r2SCAN gives the (100) surface of VCr2Ga (Ama2) (ending in half a plane of Cr over VCrGa, pattern: 1 of 2 that end so) a γ_surf of 2.0 J m⁻².